Computed values

Ni2Cu4Al7Sn (Pm); AM05; electronic DOS in a window of about ±0.4 eV centered on the Fermi energy 0.295 states/eV per atom
Be$_{5}$Fe (F$\bar{4}$3m); LDA; cell volume per atom 7.8 Å³/atom
In3Al2P4Sb (R3m); SevenNet-l3i5 (machine-learned potential) (remark: without LO-TO splitting); highest-frequency Γ mode without LO–TO splitting 424 1/cm
MgBeMn$_{2}$Te$_{4}$ (Cm), +4.5% strain applied along the [010] axis; evGW@r²SCAN; theoretical E$_{gap}$ 3.56 eV